[GFN1-xTB (tight binding)] BN (space group P-6m2), biaxially strained by -2% in the (0001) plane: energy relative to the unstrained structure = 26.40 meV atom⁻¹, ⟨σ∥⟩ (tension positive) = -23.95 GPa
[GFN1-xTB (tight binding)] zinc-blende AlP (space group F-43m), +1% [111] uniaxial strain: energy relative to the unstrained structure = 0.793 meV atom⁻¹, axial stress under uniaxial loading (tensile positive) = 1.155 GPa
[PET-OMat-S (machine-learned potential)] GaAlPSb (space group Pmm2), uniaxial ε_[010] = -3.6%, ε⊥ = 0: energy relative to the unstrained structure = 12.77 meV atom⁻¹, axial stress under uniaxial loading (tensile positive) = -4.543 GPa
[WC] β-Mg2Si, +1.6% [111] uniaxial strain: energy relative to the unstrained structure = 1.757 meV atom⁻¹, axial stress under uniaxial loading (tensile positive) = 1.657 GPa
[PET-OMAD-S (machine-learned potential)] Li2O (space group Fm-3m), -3% biaxial strain in the (001) plane: energy relative to the unstrained structure = 10.48 meV atom⁻¹, ⟨σ∥⟩ (tension positive) = -7.446 GPa
[MACE-MPA-0 (machine-learned potential)] cubic Na2S, biaxially strained by -1.5% in the (110) plane: energy relative to the unstrained structure = 2.297 meV atom⁻¹, ⟨σ∥⟩ (tension positive) = -1.055 GPa
[MEAM (force field)] gamma TiAl, +2% [110] uniaxial strain: energy relative to the unstrained structure = 2.020 meV atom⁻¹, axial stress under uniaxial loading (tensile positive) = 1.887 GPa
[r2SCAN] Na2Te (space group Fm-3m), uniaxial ε_[001] = -3%, ε⊥ = 0: energy relative to the unstrained structure = 3.532 meV atom⁻¹, axial stress under uniaxial loading (tensile positive) = -0.888 GPa
[LAK] zinc-blende InP (space group F-43m), -1% [111] uniaxial strain: energy relative to the unstrained structure = 1.151 meV atom⁻¹, axial stress under uniaxial loading (tensile positive) = -1.246 GPa
[r2SCAN] Mg3Sb2 (space group P-3m1), -3% biaxial strain in the (0001) plane: energy relative to the unstrained structure = 17.73 meV atom⁻¹, ⟨σ∥⟩ (tension positive) = -3.794 GPa
[PBEsol] LiZnP (space group F-43m), -0.75% [111] uniaxial strain: energy relative to the unstrained structure = 0.446 meV atom⁻¹, axial stress under uniaxial loading (tensile positive) = -1.059 GPa
[PET-MAD-S 1.6 (machine-learned potential)] InAlN2 (space group R3m), biaxially strained by +0.5% in the (0001) plane: energy relative to the unstrained structure = 0.725 meV atom⁻¹, ⟨σ∥⟩ (tension positive) = 1.785 GPa